DFT results

Calculations on the Σ59 (553)[1-10] symmetric tilt grain boundary in rock-salt HfN with r²SCAN (remark: a lower structure may exist; may depend on the cell's size) yield a shortest Hf-Hf distance of 2.93 Å, a shortest Hf-N distance of 2.11 Å and a shortest N-N distance of 2.69 Å.
Calculations on the reaction AsH3(g) → AsH2* + H* (dissociative adsorption) at the two atoms of one dimer (bare Si and bare Si) on Br/Si(001)-(2×1), Br-covered everywhere but the reaction site (2.36 nm² cell) with HSE06-D3(BJ)//r2SCAN+rVV10 with a ωB97M-V cluster correction (remark: r2SCAN+rVV10 missed its lab check on barriers) yield an activation barrier (from the adsorbed state) of 0.80 eV, a transition-state energy (relative to the separated reactants) of -0.47 eV and a reverse barrier of 2.25 eV.
Calculations on an In atom (bonded to 5 O; to 6 O without the defect; 2.45 Å from the defect) at an O vacancy holding one H (charge +1; as H on metal; the missing O was bonded to 1 In, 1 Ga and 1 Zn; nearest metals Zn at 2.0 Å, Ga at 2.0 Å, In at 2.5 Å, Ga at 2.7 Å and Ga at 3.1 Å) in amorphous InGaZnO4 with HSE06 on r2SCAN geometries (remark: such values missed their lab check, which had only other elements; a learned potential made the glass) yield a quadrupole coupling C_Q of ¹¹⁵In of 262 MHz.
Calculations on an O atom (bonded to 1 In and 2 Ga; 2.97 Å from the defect) at an O vacancy holding two H (charge +2; as one H on metal and a hydroxyl; the missing O was bonded to 3 Ga; nearest metals Ga at 2.0 Å, Ga at 2.2 Å, Ga at 2.6 Å, Ga at 3.2 Å and Ga at 3.4 Å) in amorphous In-Ga mixed oxide with a molar In-to-Ga ratio of 1:5 with r²SCAN (remark: not checked against measurements; a learned potential made the glass; without the cell's charged background, about 0.2 eV higher per unit of positive charge; with the core hole its sign may differ) yield an initial-state O 1s binding-energy shift (relative to its element's mean in the defect-free film) of -0.25 eV and an initial-state O 1s binding-energy shift (relative to the same atom without the defect) of 0.00 eV.
With unimolecular rate theory on r2SCAN-D4//PBE0-D3(BJ), we obtain for gaseous CH2CO (10 Pa in 100 Pa of N2) (remark: the same calculation in ωB97M-V missed its lab check on main-group rates; faster routes may be missing; the fastest channel needs a change of spin, so may be far slower) a log10 of an upper bound on the total one-step unimolecular decomposition rate in s⁻¹ (100 °C) of -34.3, a log10 of an upper bound on the total one-step unimolecular decomposition rate in s⁻¹ (200 °C) of -24.3, a log10 of an upper bound on the total one-step unimolecular decomposition rate in s⁻¹ (300 °C) of -17.9 and a log10 of an upper bound on the total one-step unimolecular decomposition rate in s⁻¹ (400 °C) of -13.4.
Calculations on interstitial H near the SiO2/Si0.75Ge0.25(110) interface, with the Si0.75Ge0.25 strained to Si (0.1 Å into the Si0.75Ge0.25 from interface 2, bonded to 1 O at charge +1, bonded to 1 Si at charge -1) with TASK (remark: one site in one model; its depth differs with its charge; the same calculation in HSE06 missed its lab check) yield an effective correlation energy U (charge 0) of -0.20 eV.
Calculations on an interstitial aluminum atom (Al_i) in zinc-blende InP with r2SCAN+rVV10 with HSE06 band edges + a hydrogenic model with r2SCAN's band mass (remark: a lower state may be missing) yield a transition level above valence band (+1/0) of 1.41 eV and a transition level below conduction band (+1/0) of 0.01 eV.
Calculations on AlCl3 adsorbed on hydroxylated MgO(111), with 13.1 bridging OH per nm² (coverage 1.09 per nm², intact) with HSE06-D3//r2SCAN+rVV10 (remark: not checked against measurements) yield an adsorption energy (against half a free Al2Cl6 molecule) of -2.56 eV.
Calculations on gaseous MeSO3H (name: methanesulfonic acid) with binary-encounter-Bethe (BEB) theory on Hartree-Fock orbitals with an ωB97M-V threshold (remark: not checked against measurements) yield an electron energy at the peak of the ionization cross section of 96 eV.
Calculations on an O atom (bonded to 2 Si at 1.67 Å and 1 Na at 2.37 Å; bonded to the added Na; 4.3 Å into the amorphous SiO2 from the interface) at interstitial Na (charge +1; 2.9 Å into the amorphous SiO2 from the interface) in a stack of SiO2 on Si3N4 with PBEsol ΔSCF on HSE06 geometries (remark: atoms' shifts narrowly missed their lab check; one small model of the interface) yield a core-level O 1s binding-energy shift (relative to the mean line inside the amorphous SiO2 without the defect) of 0.84 eV, an initial-state part of the O 1s shift (relative to the mean line inside the amorphous SiO2 without the defect) of 1.11 eV and a final-state (screening) part of the O 1s shift (relative to the mean line inside the amorphous SiO2 without the defect) of -0.27 eV.
Calculations on monoclinic (P21/c) Hf0.5Zr0.5O2 with Al on 12.5% of the cation sites and F on 6.25% of the anion sites (stress-free, one quasi-random Hf14Zr14Al4O60F4 cell) with r2SCAN+rVV10 yield an effective coordination number of O of 3.2, a mean bond length of O of 2.085 Å, an effective coordination number of F of 2.0 and a mean bond length of F of 2.065 Å.
With r2SCAN ΔSCF on r2SCAN+rVV10 geometries, we obtain for a Cl atom (bonded to Sn; 1.4 Å above the adsorbate-free surface's top heavy atom; one of 3 alike) of intact adsorbed SnCl4 on α-cristobalite SiO2(101) with 4.9 single silanols per nm² (coverage 0.61 per nm²) (remark: not checked against measurements) a core-level Cl 2p3/2 binding-energy shift (relative to Cl bonded to Sn in gaseous SnCl4) of -1.06 eV, an initial-state part of the Cl 2p3/2 shift (relative to Cl bonded to Sn in gaseous SnCl4) of -0.32 eV and a final-state (screening) part of the Cl 2p3/2 shift (relative to Cl bonded to Sn in gaseous SnCl4) of -0.74 eV.
Calculations on the aqueous cleavage of the Ga-O bond of Ga(OH)2(H2O)-OSi(OH)3 (a cluster model of a silicate of Ga) by OH⁻ (3 further explicit waters, etchant at 1 mol/L, hydrolysis) with ωB97M-V/SMD//B3LYP-D4 (remark: this method missed its lab check; includes the metal's uptake of water; the metal may hold too few waters; forms with a further bridge, which can be much lower, were left out) yield a Gibbs energy of the reactant complex relative to the separated reactants (25 °C) of -71.7 kJ/mol, a Gibbs energy of the transition state relative to the separated reactants (Ga-O breaks and 2 H transfers, 25 °C) of -4.6 kJ/mol and a Gibbs energy of the product complex relative to the separated reactants (25 °C) of -55.7 kJ/mol.
Calculations on Pca2₁ ZrO2 with 6.25% Ce on the cation sites ((111) film at +1% biaxial strain, one quasi-random Zr30Ce2O64 cell, single domain, axis 1 the long one and 3 along the polarization as counted from fluorite) with PBEsol (remark: not checked against measurements) yield a piezoelectric constant d33,f of a clamped film (along its normal) of -2.01 pm/V.
Calculations on the reaction CH3* → CH3(g) (desorption of a radical) at a surface C atom on otherwise H-covered diamond(001)-2×1 (a neighbouring C bears H, 1.01 nm² cell) with ωB97M-V//r2SCAN+rVV10 (remark: not checked against measurements) yield a desorption energy of 4.24 eV.
Calculations on the reaction cyclo[CCHCHCHCH]* → cyclo[CCCHCHCH]* + H* on Ni-terminated δ-Ni2Si(100) (axes b < a < c) with harmonic transition-state theory on RPBE//rev-vdW-DF2 yield a log10 of the forward rate constant in s⁻¹ (200 °C) of 6.4, a log10 of the forward rate constant in s⁻¹ (300 °C) of 7.7, a log10 of the forward rate constant in s⁻¹ (400 °C) of 8.5 and a log10 of the backward rate constant in s⁻¹ (300 °C, per site at unit coverages) of 9.0.